First-principles data

With PBEsol ΔSCF on r²SCAN+rVV10 geometries, we obtain for a surface Ir atom (bonded to 9 Ir, and to N of the adsorbate; 1.2 Å below the adsorbate-free surface's top heavy atom) beside intact adsorbed N2O on Ir(111), with a quarter layer of O in fcc hollows (2×2) (coverage 0.98 per nm²) (remark: at best metastable, as a reacted form is lower) a BE(Ir 4f7/2) relative to the Fermi edge with single-line experimental calibration of 60.66 eV and a ΔEB(Ir 4f7/2) relative to the substrate line of -0.15 eV.